DFT-LDA gives zinc blende cadmium sulfide a mean electron mass of 0.11 electron masses. In the lab, CdS (phase not stated) shows an electron mass of 0.2 m_e (isotropic). DFT (r2SCAN) predicts that BaPbO3 [Imma] (-1.5% uniaxial strain along [100]) (remark: doubtful: the gap is so narrow that the bands may be inverted) has a mean electron mass of 0.52 electron masses. DFT (r2SCAN) predicts that Mg5Zn2O7 [C2/m] (+4.5% uniaxial strain along [010]) has a mean electron mass of 0.33 electron masses. DFT (PBE) predicts that ZnPdO2 [Pmna] (+2% biaxial strain in the (010) plane, other dimensions held) has a mean electron mass of 0.50 electron masses.